{"compound": "clean Cu(111) surface", "system": "RuO4 adsorbed on a full inhibitor layer of 1,3-dimethylimidazol-2-ylidene (bound by IMe → C5H7N2* + ½ H2; 3.4 per nm²), 1.48 nm² supercell, gas pressure 10 Pa", "method": "transition-state theory on rev-vdW-DF2//r²SCAN+rVV10", "remark": "not checked against measurements; the inhibitors move aside, over an unknown barrier; with estimated vibrations", "log10 of the equilibrium fractional coverage by the intact molecule, ignoring reactions (250 °C)": 0.0}
{"compound": "α-cristobalite SiO2(101) with 4.9 Q3 silanols (single Si-OH) per nm²", "system": "reaction O-Hf(NEtMe)3* → O-HfH(NEtMe)2* + MeN=CHMe (β-hydride elimination; following O-H* + Hf(NEtMe)4 → O-Hf(NEtMe)3* + HNEtMe; the grafted Hf is bonded to one O and one OH of the surface), lateral cell area of 1.63 nm²", "method": "r²SCAN+rVV10", "length of the new Hf-H bond in the product [Å]": 1.93}
{"compound": "scandium-doped wurtzite AlN (27.1% of cation sites)", "system": "(0001) film, 0% epitaxial strain, one Al35Sc13N48 SQS supercell", "method": "r²SCAN", "remark": "not checked against measurements", "static permittivity perpendicular to c (at fixed strain)": 9.17, "static permittivity along c (at fixed strain)": 12.07}
{"compound": "the reaction SiIN(C(CH3)(NCH(CH3)2))(CH(CH3)2)* → SiN(C(CH3)(NCH(CH3)2))(CH(CH3)2)* + I* on Co/Si-terminated CoSi(100)", "method": "harmonic transition-state theory on r²SCAN+rVV10//rev-vdW-DF2", "remark": "the same calculation in rev-vdW-DF2 missed its lab check on barriers; the slab's lower magnetic state isn't used", "log10 of the forward rate constant in s⁻¹ (200 °C)": 11.0, "log10 of the forward rate constant in s⁻¹ (300 °C)": 11.3, "log10 of the forward rate constant in s⁻¹ (400 °C)": 11.6, "log10 of the backward rate constant in s⁻¹ (300 °C, per site at unit coverages)": 11.6}